Simulation summary

Task: estimate the hybrid DFT (HSE06) result for cubic V2CrFe (Fm-3m, #225) (remark: without LO-TO splitting).
Answer: ω_max(Γ) 330 1/cm

Q: What does PET-OMAD-S+D3(BJ) (machine-learned potential) give for monoclinic Hg2Cd2Se3Te (Pm, #6) (remark: without LO-TO splitting)?
A: The ω_max(Γ) is 198 1/cm.

Q: What does DFT (PBEsol) give for perovskite YRuO3 (+0.8% biaxial strain in the (010) plane) (remark: without LO-TO splitting)?
A: The ω_max(Γ) is 596 1/cm.

Q: What does hybrid DFT (HSE06) give for B2 CoGa (+1% biaxial strain in the (111) plane) (remark: without LO-TO splitting)?
A: The ω_max(Γ) is 248 1/cm.

Task: estimate the HISS result for tetragonal HfAlC2 (P4/mmm, #123) (remark: without LO-TO splitting).
Answer: ω_max(Γ) 680 1/cm

Q: What does SevenNet-0 (machine-learned potential) give for tetragonal YGaO2Se (P4mm, #99) (remark: without LO-TO splitting)?
A: The ω_max(Γ) is 488 1/cm.

Q: What does MACE-MPA-0 (machine-learned potential) give for HfRuIrAl (F-43m) (remark: without LO-TO splitting)?
A: The ω_max(Γ) is 287 1/cm.

Task: estimate the PET-OMat-S (machine-learned potential) result for Ni4SeTe3 (R3m) (remark: without LO-TO splitting).
Answer: ω_max(Γ) 258 1/cm

Q: What does DFT (PBEsol) give for orthorhombic Sc2SiO5 (Cmc2_1, #36) (remark: without LO-TO splitting)?
A: The ω_max(Γ) is 999 1/cm.

Q: What does SevenNet-0 (machine-learned potential) give for Nb2TaMo (Fm-3m) (remark: without LO-TO splitting)?
A: The ω_max(Γ) is 116 1/cm.

Task: estimate the DFT (PBEsol) result for InGa3As3Sb (P3m1) (remark: without LO-TO splitting).
Answer: ω_max(Γ) 254 1/cm

Q: What does DFT (r2SCAN) give for B20 RuGe (-3% uniaxial strain along [001], other dimensions held) (remark: without LO-TO splitting)?
A: The ω_max(Γ) is 313 1/cm.

Task: estimate the SevenNet-0 (machine-learned potential) result for tetragonal Ag2ZnPbTe4 (I-4, #82) (remark: without LO-TO splitting).
Answer: ω_max(Γ) 153 1/cm

Task: estimate the PET-MAD-S 1.6 (machine-learned potential) result for monoclinic Pb2Cd2S3Te (Cm, #8) (+0.8% uniaxial strain along [010]) (remark: without LO-TO splitting).
Answer: ω_max(Γ) 236 1/cm

Q: What does DFT (r2SCAN) give for tetragonal Ba2MgF6 (I4/mmm, #139) (+1.5% biaxial strain in the (001) plane, other dimensions held) (remark: without LO-TO splitting)?
A: The ω_max(Γ) is 553 1/cm.

Q: What does r2SCAN+D3(BJ) give for monoclinic ScBrI2 (C2/m, #12) (remark: without LO-TO splitting)?
A: The ω_max(Γ) is 263 1/cm.

Task: estimate the SevenNet-l3i5 (machine-learned potential) result for rhombohedral Ca4N2ClI (R-3m, #166) (-2.4% biaxial strain in the (11-20) plane) (remark: without LO-TO splitting).
Answer: ω_max(Γ) 421 1/cm

Task: estimate the DFT (PBEsol) result for Mo2N (P-31m) (remark: without LO-TO splitting).
Answer: ω_max(Γ) 625 1/cm

Q: What does hybrid DFT (HSE06) give for orthorhombic CaMgSeS (Amm2, #38) (-3.6% uniaxial strain along [010]) (remark: without LO-TO splitting)?
A: The ω_max(Γ) is 362 1/cm.

Task: estimate the PET-MAD-S 1.6 (machine-learned potential) result for rhombohedral BaSrRhGe (R3m, #160) (remark: without LO-TO splitting).
Answer: ω_max(Γ) 201 1/cm

Task: estimate the PET-MAD-S 1.6 (machine-learned potential) result for cubic HfV3 (Fm-3m, #225) (remark: without LO-TO splitting).
Answer: ω_max(Γ) 230 1/cm

Q: What does PET-OMat-S+D3(BJ) (machine-learned potential) give for monoclinic C6N4 (P2_1/c, #14) (at 1 GPa) (remark: without LO-TO splitting)?
A: The ω_max(Γ) is 2286 1/cm.

Q: What does hybrid DFT (HSE06) give for trigonal CaCo2O6 (P-31m, #162) (remark: doubtful: the result may have an error that comes from the set-up or the analysis; without LO-TO splitting)?
A: The ω_max(Γ) is 709 1/cm.

Task: estimate the DFT (r2SCAN) result for tetragonal Ca2SrSn2O7 (I4/mmm, #139) (remark: without LO-TO splitting).
Answer: ω_max(Γ) 739 1/cm